Calculated properties

formula & system & method & remark & X-ray absorption cross-section σ at O K-edge peak 1 of 3 [Mb] & σ_peak (O K-edge, 2nd of 3 peaks) [Mb] & O K-edge XANES intensity at the top of peak 3 of 3 (as a cross section) [Mb] \\
\hline
InGaZnO4 in the amorphous state & O atom (neighbours Ga at 1.89 Å (which has 4 O), Ga at 1.90 Å (5 O), In at 2.08 Å (6 O)), quenched, defect-free, sample ID 2, 1 eV broadening applied, energy calibrant: measured ZnO peak & r²SCAN with a full core hole & not checked against measurements; a learned potential made the glass & 1.28 & 0.59 & 0.88 \\